Calculated properties

DFT-r2SCAN run on KAu5 (P6/mmm) finished: density = 13.26 g/cm³, energy above competing phases = -46 meV/atom, cohesive energy = 3.22 eV/atom, states at Fermi level = 0.21 per eV per atom